{"formula": "M'-yttrium tantalate", "case": "Mn at the Ta position, 1 of 4 replaced", "xc": "r²SCAN+rVV10", "net spin magnetisation per cell [μB]": 2, "largest single-site spin moment (m_max) [μB]": 1.788}